[B2GP-PLYP-D3(BJ)//ωB97X-D3(BJ)] the gas-phase dissociation SeO2F2 → SeOF2 + O (remark: not checked against measurements): bond strength (BDE, 0 K) = 2.04 eV
[r²SCAN] amorphous ternary oxide containing indium and gallium in a mole ratio of 1 to 5, O atom (bonded to 1 In and 2 Ga at 1.80 to 2.22 Å), sample 1, generated by quenching, no defect introduced (remark: such values missed their lab check; a learned potential made the glass): C_Q (e²qQ/h) of ¹⁷O = 5.59 MHz, ηQ = 0.68
[ωB97X-D3(BJ)] gaseous AuO, name: gold monoxide: Au–O interatomic distance = 1.909 Å
[transition-state theory on rev-vdW-DF2//r2SCAN+rVV10] clean Si0.5Ge0.5(001)-2×1, strained to the lattice of Si (−2.0%), reaction AsH3(g) → AsH2* + H* (dissociative adsorption; AsH2 goes to the Ge atom and H to the Si atom) at the two atoms of one dimer (bare Si and bare Ge), 2.36 nm² cell (remark: r2SCAN+rVV10 missed its lab check on barriers; a higher saddle may lie on the way; one random arrangement of the alloy): log10(rate/s⁻¹) per free site from the gas at 1 Torr, 400 °C = 1.4, log10(rate/s⁻¹) per free site from the gas at 1 Torr, 600 °C = 1.8, log10(rate/s⁻¹) per free site from the gas at 1 Torr, 800 °C = 2.2, log10(rate/s⁻¹) per free site from the gas at 1 Torr, 1000 °C = 2.4